DFT results

When PdCuAl$_{2}$ (No. 225) is calculated with WC, the average DOS within approximately ±0.4 eV of the Fermi level is 0.202 states/eV per atom.

We ran MS-PBEl on $\mathrm{V_{Sn}}^{0}$ (site 1 of 2) in Pb$_{2}$Sn$_{3}$HgTe$_{6}$ (No. 2) (periodic cell with 36 atoms) and found that its average DOS within approximately ±0.4 eV of the Fermi level is 0.353 states/eV per atom.

We ran rev-vdW-DF2 on Y substituting for Zr (next to 4 Al, 4 Pd and 4 Zr) in Zr3Pd2Al (P4/mmm) (1 in 12) and found that its average DOS within approximately ±0.4 eV of the Fermi level is 0.906 states/eV per atom.

We ran r2SCAN on $\mathrm{Be_{Si}}$ in Ni$_{3}$Si (No. 221) (1/8 substitution) and found that its average DOS within approximately ±0.4 eV of the Fermi level is 0.711 states/eV per atom.

We ran LDA on 1T-TaS$_{2}$ and found that its average DOS within approximately ±0.4 eV of the Fermi level is 0.464 states/eV per atom.

When $\mathrm{Bi_{Cu}}$ in L12 PdCu$_{3}$ (1/24 substitution) is calculated with HSE06, the average DOS within approximately ±0.4 eV of the Fermi level is 0.184 states/eV per atom.

When Nb substituting for Ti in TiMoS4 (P-6m2) (25% Nb) is calculated with LDA (remark: doubtful: the average over energy may be far from the value at the Fermi level itself, and can even change the other way), the average DOS within approximately ±0.4 eV of the Fermi level is 0.334 states/eV per atom.

When $\mathrm{Mn_{Fe}}$ (site 2 of 4) in Fe$_{7}$Co (No. 187) (with 14.3% manganese) is calculated with r2SCAN+rVV10 (remark: doubtful: the cells may be in different spin or electronic states, so their differences needn't come from the stated change), the average DOS within approximately ±0.4 eV of the Fermi level is 1.284 states/eV per atom.

When a neutral Pt vacancy in PtZn3 (Pm-3m) (32-atom cell) is calculated with PBEsol, the average DOS within approximately ±0.4 eV of the Fermi level is 0.310 states/eV per atom.

When $\mathrm{Vac_{N}}^{0}$ (site 1 of 3) in VW$_{5}$N$_{6}$ (No. 187) (periodic cell with 48 atoms) is calculated with PBEsol, the average DOS within approximately ±0.4 eV of the Fermi level is 0.436 states/eV per atom.

When $\mathrm{V_{Ni}}^{0}$ (next to 4 Ni and 8 Pt) in Pt$_{4}$Ni$_{3}$Ga (No. 12) (periodic cell with 32 atoms) is calculated with PBEsol, the average DOS within approximately ±0.4 eV of the Fermi level is 1.143 states/eV per atom, the near-E$_{F}$ spin polarization is -28.75 %, the total spin moment m$_{s}$ of the cell is 8.852 Bohr magnetons and the largest on-site spin moment is 0.716 Bohr magnetons.

We ran r2SCAN+rVV10+SOC on $\mathrm{I_{Te}}$ in La$_{3}$RuTe (No. 12) (1/6 substitution) (remark: doubtful: the cells may differ in a second way, such as a distortion that only some of them made, so their differences needn't come from the stated change) and found that its average DOS within approximately ±0.4 eV of the Fermi level is 0.690 states/eV per atom.

When $\mathrm{Ti_{Zr}}$ (next to 2 N and 2 Ru) in Zr$_{4}$RuN$_{2}$ (No. 63) (1/16 substitution) is calculated with BEEF-vdW, the average DOS within approximately ±0.4 eV of the Fermi level is 0.515 states/eV per atom.

We ran r2SCAN on $\mathrm{Tl_{In}}$ in Ti$_{2}$MnIn (No. 123) (1/8 substitution) and found that its average DOS within approximately ±0.4 eV of the Fermi level is 0.532 states/eV per atom.

When Rh$_{4}$Zn$_{3}$Sb (No. 139) is calculated with optB88-vdW, the average DOS within approximately ±0.4 eV of the Fermi level is 0.283 states/eV per atom.

When the point defect V_Ru⁰ in RuCs₂Cl₅Br (I4mm, no. 107) (36 atoms per supercell) is calculated with PBEsol, the average DOS within approximately ±0.4 eV of the Fermi level is 0.405 states/eV per atom, the near-E$_{F}$ spin polarization is -82.52 %, the total spin moment m$_{s}$ of the cell is 6 Bohr magnetons and the largest on-site spin moment is 1.209 Bohr magnetons.

We ran HSE06 on $\mathrm{Fe_{Ni}}$ (4-fold site) in Ca$_{2}$RhNi$_{3}$Sb$_{4}$ (No. 21) (1/9 substitution) and found that its average DOS within approximately ±0.4 eV of the Fermi level is 0.388 states/eV per atom, its near-E$_{F}$ spin polarization is 3.27 %, its total spin moment m$_{s}$ of the cell is 3.05 Bohr magnetons and its largest on-site spin moment is 3.166 Bohr magnetons.

We ran r2SCAN+SOC on $\mathrm{H_{i}}^{0}$ in Ga$_{5}$AlSn (No. 123) (periodic cell with 28 atoms) and found that its average DOS within approximately ±0.4 eV of the Fermi level is 0.341 states/eV per atom.

We ran LDA on YAu4Zn3 (R-3m) and found that its average DOS within approximately ±0.4 eV of the Fermi level is 0.366 states/eV per atom.

When Sc8C3NS3 (R-3m) is calculated with PBEsol (remark: doubtful: the average over energy may be far from the value at the Fermi level itself, and can even change the other way), the average DOS within approximately ±0.4 eV of the Fermi level is 0.347 states/eV per atom.

We ran WC on NiCu$_{3}$ (No. 123) and found that its average DOS within approximately ±0.4 eV of the Fermi level is 0.766 states/eV per atom.

We ran PBEsol on a neutral Zr-on-Sn antisite (site 1 of 4) in ZrMn6AlSn5 (P-6m2) (39-atom cell) and found that its average DOS within approximately ±0.4 eV of the Fermi level is 0.697 states/eV per atom, its near-E$_{F}$ spin polarization is -1.66 % and its largest on-site spin moment is 2.244 Bohr magnetons.

When Co$_{2}$Al$_{5}$ (No. 194) is calculated with SOGGA, the average DOS within approximately ±0.4 eV of the Fermi level is 0.290 states/eV per atom.

When Ta$_{2}$Mo (No. 164) is calculated with r2SCAN, the average DOS within approximately ±0.4 eV of the Fermi level is 0.952 states/eV per atom.